r²SCAN predicts that InGa6As5Bi2 in Imm2 (+0.75% biaxial strain in the (001) plane) has a longest As–X distance (X = first-shell neighbor) of 2.632 Å and a strain perpendicular to the (001) plane of -0.692 %.
r²SCAN predicts that Sr4Au2O in P21/m (cell parameters taken from Ba4Au2O) has an average nearest-neighbour interatomic distance of 2.655 Å and an avg. 1NN shell distance (Sr site) of 2.402 Å.